Computed values

crystal & symmetry & functional & result \\
\hline
La2YMg & I4/mmm & r²SCAN & resistivity times mean free path along worst axis 40.4 ×10⁻¹⁶ Ω m² \\
C11H14ClN3O3S & P-1, no. 2 & r²SCAN+rVV10 & nearest neighbours (C–S) 1.71 Å; nearest neighbours (H–Cl) 2.20 Å \\
B10La2Ni & Pbam, no. 55 & r²SCAN & shear modulus 159 GPa; Young's modulus 371 GPa; Poisson ratio 0.17; density 5.45 g/cm³; hydrostatic bulk modulus 187 GPa; universal anisotropy index 0.19 \\
AlCl4SbSe & I-4, no. 82 & r²SCAN+rVV10 & computed least direct gap with spin-orbit coupling 2.35 eV \\
Al2Au4Ba3Zn2 & P-3m1, no. 164 & r²SCAN & resistivity times mean free path along worst axis 41.2 ×10⁻¹⁶ Ω m² \\
C16H18CuO10 & P-1, no. 2 & r²SCAN+rVV10 & elastic constant (C44) 24.3 GPa; elastic constant (C55) 5.8 GPa; elastic constant (C66) 7.7 GPa; elastic constant (C14) -3.5 GPa; elastic constant (C15) -1.8 GPa; elastic constant (C16) 0.1 GPa \\
BiSbSnZn & R3m, no. 160 & r²SCAN+rVV10 & absorption of a small sphere in water (400 to 700 nm) 8.3 μm²/μm³; absorption of a small sphere in water (700 to 1350 nm) 5.0 μm²/μm³ \\
Mg3Sn & P6_3/mmc, no. 194 & r²SCAN & mean Bader charge (Mg) 1.10 e; mean Bader charge (Sn) -3.30 e \\